{"formula": "LiInSe2O8", "sg": "C2/m, no. 12", "xc": "DFT (r2SCAN)", "NN Se–O separation [Å]": 1.60, "NN Li–O separation [Å]": 1.98, "NN In–O separation [Å]": 2.13}